When Ag1 Ca1 S3 Y1 (space group R3m) is calculated with r²SCAN, the ρ is 3.95 g/cm3 and the atomisation energy per atom is 4.83 eV per atom.
When Ba1 Pt1 Sn3 (space group I4mm) is calculated with PBEsol, Reuss's bound at 300 K, the Reuss-averaged bulk modulus at room temperature (PBEsol) is 66.6 GPa.
We ran r²SCAN on Cu4 In1 Mn2 Sn1 (space group R3̄m) and found that its magnetization M is 1.01 μ_B/atom.
We ran r²SCAN on Hg2 Mo1 O4 (space group P2/c) and found that its volume is 19.3 A^3/atom.
When B1 Rh1 (space group P6₃/mmc) is calculated with GGA-PBEsol, the electrical resistivity at 300 K is 7.5 micro-ohm cm.
We ran r²SCAN on Ca3CCl (space group P3m1) and found that its enthalpy of formation is -0.63 eV per atom.
We ran r²SCAN on RbTiO(BO3) (space group P3) and found that its magnetization M is 0.00 μ_B/atom.
We ran r²SCAN+rVV10 on As4 Ba1 K2 S10 (space group P1) and found that its calculated E_g (direct) is 1.31 eV.
We ran r²SCAN on B4 Cr1 Ti1 (space group Immm) and found that its maximum local magnetic moment is 1.97 μ_B, its μ_0M is 0.44 T, its absolute value of the spin polarization at E_F is 12 % and its energy of the lowest non-ferromagnetic order relative to the ferromagnetic state is 31 meV per magnetic atom.
We ran the learned potential PET-MAD, at its own relaxed structure and not DFT's on Be1 Ca1 O2 (space group I4̄2d) and found that its V_0 (MLIP-relaxed structure) is 10.11 A^3/atom, its E_f (MLIP energies, MLIP-relaxed geometries) is -2.920 eV per atom and its energy relative to competing phases from a machine-learning potential at its own optimized geometries is 180 meV per atom.
When SnO (space group Cmcm) is calculated with r²SCAN+rVV10, the magnetization M is 0.00 μ_B/atom.
We ran r²SCAN, from the optical spectrum on Ir1 Sn2 (space group Fm3̄m) and found that its intraband plasma frequency is 6.00 eV.
We ran r²SCAN on B4 Ir3 Rh2 Sr2 (space group Fmmm) and found that its electron–phonon coupling constant times mean square phonon energy in r2SCAN is 552 meV² and its r2SCAN logarithmically averaged phonon energy ħω_log is 26.6 meV.
When Ag1 Au2 Y2 (space group I4/mmm) is calculated with PBEsol, quasi-harmonic to first order, the PBEsol coefficient of linear thermal expansion (CLTE) at room temperature, averaged over the three axes is 13.9 ppm/K, the PBEsol mean coefficient of linear thermal expansion (CLTE) between 300 and 1000 K is 14.1 ppm/K, the PBEsol Grüneisen parameter γ at room temperature is 1.92 and the (∂P/∂T)_V at room temperature from PBEsol is 3.67 MPa/K.
When Hg6 Zn1 Zr1 (space group Fm3̄m) is calculated with r²SCAN, the enthalpy of formation is 0.04 eV per atom.
We ran Boltzmann equation in PET-MAD (on a structure that the potential relaxed and DFT didn't) on CrVO4-type InPO₄ (space group Cmcm) (temperature: 300) and found that its phonon mean free path at 50% cumulative lattice thermal conductivity at room temperature (BTE, machine-learning potential) is 36.0 nm.